Sc3Ga3AlN7 (Cm, monoclinic) / r²SCAN / mean atomic volume 10 Å^3/atom
Cu2SnBi (P-6m2, hexagonal) / GGA-PBEsol (remark: without LO-TO splitting) / highest phonon wavenumber at q = 0 (without LO–TO splitting) 210 1/cm
CaSrSn2O6 (P4/mmm), at 3 GPa / AM05 / computed direct gap E_g,dir 2.053 eV
SnSi2 (I4/mmm, tetragonal), biaxially strained by -0.75% in the (110) plane / AM05 / DOS within ~0.2 eV of E_F 0.455 states/eV per atom / Fermi velocity averaged over the Fermi surface 12.73 10⁵ m/s
Ce2Pt2CdPb (Cm) / GGA-PBE / formation energy per atom -0.7 eV atom⁻¹
ScCu2 (I4/mmm) / LDA (remark: without LO-TO splitting) / highest phonon wavenumber at q = 0 (without LO–TO splitting) 273 1/cm
NaBiCl4, 2D form / GGA-PBEsol / CBM depth below vacuum 4.7 eV
Ga2AlAs3 (P3m1, trigonal) / HSE / computed energy gap 1.2 eV
AsSbI6 (R3) / PET-MAD-S 1.6+D3(BJ) (machine-learned potential) / lowest zone-center optical phonon frequency (negative if imaginary) 43.26 1/cm
MnRhNiGe (F-43m, cubic) / GGA-PBEsol / mean atomic volume 13 Å^3/atom
Hf2N (P42/mnm, tetragonal) / GGA-PBEsol (remark: doubtful: the cell is unstable against strain in DFT) / c11 -90.81 GPa / c12 583.4 GPa / c13 111.6 GPa / c33 419.2 GPa / c44 147.1 GPa
ordered Ba0.5Sr0.5Hf0.5Zr0.5O3 (R-3m, rhombohedral) / HSE06@PBE / computed direct gap E_g,dir 5.277 eV
MnBr2, sheet, +0.5% biaxial strain in its plane / r²SCAN / CBM depth below vacuum 3.9 eV
ordered Sc0.5Al0.25Ga0.25N (P-1, triclinic), ordered P-1 structure with 80% unlike-atom pairs / GGA-PBEsol / computed energy gap 1.0 eV
BaMg2P2 (P-3m1, trigonal) / LDA / directional harmonic mean hole mass ⟨1/m_h*⟩⁻¹ 0.331 m_0
Ba3NiP2O (P4/mmm) / PET-OMat-S (machine-learned potential) / c11 57.60 GPa / c12 21.59 GPa / c13 16.92 GPa / c33 132.8 GPa / c44 -1.86 GPa
Li2IrGa (F-43m, cubic) / optB86b-vdW / DOS within ~0.2 eV of E_F 0.292 states/eV per atom / Fermi velocity averaged over the Fermi surface 8.158 10⁵ m/s
Ni3Ag3Sn2 (Pmm2, orthorhombic), uniaxial strain ∥ [001]: +0.8% / GGA-PBE / mean atomic volume 16 Å^3/atom
Ca3LaGe8 (P-4m2, tetragonal) / GGA-PBE / formation energy per atom -0.5 eV atom⁻¹
Ti3Co3Ge2Si (P-6, hexagonal) / GGA-PBEsol / mean atomic volume 13 Å^3/atom
PbS2 (I4/mcm, tetragonal), biaxially strained by +0.5% in the (100) plane / r²SCAN / computed energy gap 0.3 eV
Cu3Al (P4/mmm, tetragonal), uniaxial strain ∥ [001]: -4.5% / GGA-PBE / unit cell dimension a 3.756 Å / unit-cell parameter c 3.577 Å / density 7.161 g/cm3 / mean nearest-neighbour distance 2.593 Å / min. Al–1NN distance 2.593 Å / maximum distance from Al to its first-shell neighbors 2.656 Å
SnCdS2 (R-3m, rhombohedral) / GGA-PBEsol / mean atomic volume 22 Å^3/atom
MgHgZnO3 (P3m1, trigonal) / GGA-PBEsol / formation energy per atom -1.4 eV atom⁻¹